Computed values

Within DFT-r2SCAN, an O vacancy with added H and F near the interface of amorphous SiO2 on amorphous InGaZnO4 (5.6 Å into the amorphous SiO2 from interface 1) (remark: one site in one model; shallow levels aren't counted) is found to have a q for E_VBM ≤ E_F ≤ E_CBM in a-InGaZnO4 of 2 e.